| compound | symmetry | case | measured | functional | remark | result |
|---|---|---|---|---|---|---|
| trirutile-type Al₂TeO₆ | - | point defect V(O) (q = 0) | - | r2SCAN with the RPA's correction | - | RPA-corrected oxygen vacancy formation energy 3.60 eV |
| Re2O7 | Cmc21 | - | Re2O7 (P212121): formation enthalpy = -297.5 kcal/mol (298 K) | r²SCAN | - | E_f -1.59 eV atom⁻¹ |
| GeSb₂Te₅ | Pnma | - | - | r2SCAN+rVV10 | - | net magnetization 0.00 μB/atom |
| TaMnMg₄N₆(100) surface | Cm | - | - | r²SCAN | may be polar | E_surf 1.62 J/m^2 |
| VTaO₃ | R3c | - | - | r²SCAN | - | bulk modulus B 200 GPa |
| ordered Ga₀.₅Al₁.₅O₃ | Pc | - | - | r²SCAN | - | static εr 12.8 |
| CsAuSn15Te15 | P1 | - | - | HSE | - | calculated bandgap 0.33 eV |
| Be₃Zn₂HgTe₆ | Pmc2₁ | - | - | r²SCAN | - | mean atomic volume 26.5 Å³/atom |
| LiHf4Zn2Al17 | Cmmm | - | - | r²SCAN | - | E_f -0.28 eV atom⁻¹ |
| Sc₂YGe₆SbTe₁₂ | C2/m | - | - | r²SCAN | - | shear modulus G 24 GPa; Young modulus 58 GPa |
| BeZn₃Se₄ | P4̄3m | - | - | r2SCAN+rVV10 | - | E_f -0.84 eV atom⁻¹ |
| WTa₁₁TiSi₃B₁₄ | Pmmn | - | - | GGA-PBEsol | - | shear modulus G 219 GPa; Young modulus 523 GPa |
| CuErO₂ | P6₃/mmc | - | - | r²SCAN | - | E_f -2.65 eV atom⁻¹ |
| ReOs3Ir3 | Pbcm | - | - | r²SCAN | - | E_f -0.10 eV atom⁻¹ |
| TaIn₄Ni₈Te₈(0001) surface | P6₃/mmc | NSP calculation | - | r2SCAN+rVV10 | - | E_surf 0.91 J/m^2 |
| VNb₇N₁₂ | Pm | - | - | r²SCAN | - | maximum magnetic moment on an individual atom 0.82 Bohr magnetons; μ_0M_s 0.00 T; Fermi-level spin polarization magnitude 0.00 %; FM stabilisation energy against the most favourable competing order -46 meV per magnetic atom |